Computed values

PBEsol gives a sheet of Bi2Te3 a CBM depth below vacuum of 4.46 eV.

PBE predicts that the (110) surface of AlN [F-43m] (10.9 Å film) has a CBM depth below vacuum of 3.04 eV. When AlN (phase not stated) is measured, the electron affinity is 1.9 eV (clean surface, approximate).

PBE predicts that a (0001)-oriented surface of Cu₃InO₂ [No. 166] (thickness t = 13.1 Å) has a CBM depth below vacuum of 3.88 eV.

SCAN predicts that a (112̄0)-oriented surface of hexagonal-diamond germanium (H-terminated 10.0 Å slab) has a CBM depth below vacuum of 3.33 eV.

HSE06@PBE predicts that a (010)-oriented surface of Al₂In₃P₄Sb [No. 8] (thickness t = 6.2 Å) has a CBM depth below vacuum of 4.55 eV.

HSE06@PBE predicts that a nanosheet of CdMgCl₄ [No. 12] (1L nanosheet) has a CBM depth below vacuum of 3.28 eV.

revPBE gives the (10-11) surface of hexagonal Na3Sb [P63/mmc] (8.3 Å film) a CBM depth below vacuum of 2.25 eV. Measurements on Na3Sb (hexagonal, P63/mmc) find an electron affinity of 2.5 eV (n-type photocathode).

PBE0@PBE predicts that the (001) surface of rutile SnO2 [P42/mnm] (4.8 Å film) has a CBM depth below vacuum of 5.22 eV. As measured, SnO2 (P42/mnm) has an electron affinity of 4.3 eV.

rVV10 predicts that a nanosheet of brucite H₂MgO₂ (4L) has a CBM depth below vacuum of 1.20 eV.

PBE+D3(BJ) predicts that the (101) surface of NaGaSe2 [I4/mcm] (9.9 Å film) has a CBM depth below vacuum of 3.46 eV.

PBEsol gives a (110)-oriented surface of CdCa₃O₄ [No. 123] (thickness t = 7.1 Å) a CBM depth below vacuum of 2.30 eV.

PBE gives a (0001)-oriented surface of ilmenite-type zinc metastannate [No. 148] (thickness t = 14.3 Å) a CBM depth below vacuum of 5.16 eV.

PBE predicts that a (100)-oriented surface of VTaO₅ [No. 31] (thickness t = 7.5 Å) has a CBM depth below vacuum of 4.83 eV.

PBEsol predicts that a (100)-oriented surface of Al₂In₃P₅ [No. 119] (thickness t = 4.0 Å) has a CBM depth below vacuum of 3.85 eV.

LDA gives a nanosheet of AlBCO [No. 156] (1L nanosheet) (remark: doubtful) a CBM depth below vacuum of 3.42 eV.

HSE06@PBE gives a (112̄0)-oriented surface of wurtzite aluminum phosphide [No. 186] (thickness t = 3.9 Å) a CBM depth below vacuum of 3.46 eV.

HSE06 predicts that a (010)-oriented surface of Ge₅STe₄ [No. 8] (thickness t = 8.3 Å) has a CBM depth below vacuum of 3.88 eV.

optB88-vdW predicts that a nanosheet of Sn₂HfSe₆ [No. 12] (2L) has a CBM depth below vacuum of 5.82 eV.

WC predicts that a (010)-oriented surface of TiGeO₄ [No. 65] (thickness t = 13.0 Å) has a CBM depth below vacuum of 6.43 eV.

LDA predicts that a (112̄0)-oriented surface of SnGeSeTe [No. 160] (thickness t = 4.2 Å) has a CBM depth below vacuum of 4.02 eV.

LDA predicts that a (110)-oriented surface of fluorite cadmium fluoride [No. 225] (thickness t = 7.5 Å) has a CBM depth below vacuum of 4.79 eV. When CdF2 (fluorite, Fm-3m) is measured, the electron affinity is 4 eV (single crystal, photoemission yield).

LDA gives a sheet of As2S3 [P-1] (2 layers) a CBM depth below vacuum of 3.94 eV.

r2SCAN+rVV10 gives a sheet of Bi2Sb2SeTe5 [C2/m] (1 layer) a CBM depth below vacuum of 4.44 eV.

PBE gives a (112̄0)-oriented surface of In₃AsSb₂ [No. 156] (thickness t = 4.5 Å) a CBM depth below vacuum of 3.70 eV.